Ca₂AuPd in Fm3̄m, No. 225 by HSE06 hybrid DFT -> density of states within about 0.2 eV of the Fermi energy 0.338 states/eV per atom
ZnAsS₃ in C2/m, No. 12, +1.5% biaxial strain in the (001) plane by HSE06+D3 -> calculated band gap Eg 2.60 eV
Ba₂Sc₂P₂N in I4/mmm, No. 139 by r2SCAN meta-GGA (remark: doubtful: it relaxed to a cell whose proportions differ from the given one's by over 8%) -> atomic volume 28.7 Å³ per atom
LiLa₂AuO₂Te₂ in P4̄m2, No. 115, +1.5% biaxial strain in the (001) plane, other dimensions held by r2SCAN+D3(BJ) (remark: without LO-TO splitting) -> highest Γ-point phonon frequency 401 cm⁻¹
BaLa₂ZrO₆ in R3, No. 146 by mBEEF -> calculated minimum direct band gap 4.847 eV
Cs₅HBr₂F₂ in C2/m, No. 12 by DFT (PBEsol) -> bulk elastic modulus 13 GPa
CaIrCoSi₂ in I4̄m2, No. 119 by HSE06 hybrid DFT (remark: without LO-TO splitting) -> highest Γ-point phonon frequency 428 cm⁻¹
Ti₂FeB₆ in R3̄m, No. 166 by DFT (PBEsol) -> bulk elastic modulus 252 GPa